First-principles data

Ta2W2Mo (R-3m), (11-20) surface, 9.0 Å film by r2SCAN+SOC -> density of states within about 0.2 eV of the Fermi level 0.677 states/eV per atom
Hf2CN (P4/nmm) by PBEsol -> density of states within about 0.2 eV of the Fermi level 0.189 states/eV per atom
AsYZr, thin film exposing the (100) face, about 8 Å thick (on the ordered crystal's own axes), with Er for the outermost Y by PBEsol -> density of states within about 0.2 eV of the Fermi level 1.947 states/eV per atom, spin polarisation near the Fermi level -49.32 %, largest spin moment on one atom 2.394 μB
(101) Al4Mo2Sc surface (I4/mmm), 8.2 Å film by SG4 -> density of states within about 0.2 eV of the Fermi level 0.635 states/eV per atom
(10-10) Al3CoSc2 surface (P6_3/mmc), 4.5 Å film by HSE06 -> density of states within about 0.2 eV of the Fermi level 0.580 states/eV per atom
MoSe4Ti (Cm), two-dimensional structure, 4 layers by vdW-DF3-opt2 -> density of states within about 0.2 eV of the Fermi level 0.607 states/eV per atom
(110) Nb5Ru surface (P4/mmm), 4.5 Å film by HSE06 -> density of states within about 0.2 eV of the Fermi level 0.862 states/eV per atom
CaMgYZn (P4mm), (110) surface, 5.0 Å film by HSE12s -> density of states within about 0.2 eV of the Fermi level 0.532 states/eV per atom